DFT results

According to r2SCAN+rVV10, Pt(110) [Fm-3m]/Si2CN4(100) [Aea2], lattice match 2 (remark: this method failed a lab check: work of separation) has an interfacial work of separation of 1.72 J/m^2. According to r²SCAN, CrB-type scandium monosilicide (Cmcm) has an atomic volume of 18.1 A^3/atom. At the r2SCAN+rVV10 level, WC(10-10) [P-6m2]/YGe3(010) [Cmcm] shows a minimum atom–atom distance between film and substrate of 1.96 Å and a work function of WC minus that of YGe3 of 0.612 eV. At the r2SCAN+rVV10 with HSE06 band edges level, Ta(110) [Im-3m] deposited on BN(0001) [P6_3/mmc] (remark: this method failed a lab check: a barrier's change between two metals on one substrate) shows a φ_Bn of 2.37 eV and a φ_Bp of 3.14 eV. At the r2SCAN+rVV10 level, GaSe(0001) [P-6m2]/Tm2O2S(0001) [P-3m1] shows an interfacial work of separation of 0.459 J/m^2, a minimum atom–atom distance between film and substrate of 3.32 Å and a dipole potential step across the interface of -0.497 eV. At the HSE06+SOC level, the GaSb0.9375As0.0625–AlAs heterointerface, strained to In0.4875Ga0.5125As (001) shows a CBM of AlAs relative to GaSb0.9375As0.0625 of -0.281 eV, a VBM of GaSb0.9375As0.0625 relative to AlAs of 1.29 eV, a theoretical band gap of GaSb0.9375As0.0625 of 0.666 eV and a theoretical band gap of AlAs of 1.67 eV. According to HSE06 with r2SCAN's spin-orbit shift, the 2D heterostructure In2Se3-oct/MoSi2N4 has a theoretical band gap of MoSi2N4 of 2.40 eV and a theoretical band gap of In2Se3-oct of 1.50 eV. According to r2SCAN+rVV10 with HSE06 band edges, HfS3(001) [P2_1/m] covered by TiO2(110) [P4_2/mnm] has a VBM of TiO2 relative to HfS3 of -1.66 eV and a CBM of TiO2 relative to HfS3 of -0.225 eV.